Simulation summary

We ran DD-RSH-CAM on an Y-for-C substitution (Y_C) in orthorhombic Si2CN4 in Aea2 (remark: this method missed its lab check) and found that its transition level above valence band (+3/+1) is 2.30 eV, its transition level below conduction band (+3/+1) is 5.15 eV, its transition level above valence band (+1/0) is 2.99 eV, its transition level below conduction band (+1/0) is 4.47 eV, its transition level above valence band (0/-1) is 3.72 eV and its transition level below conduction band (0/-1) is 3.74 eV.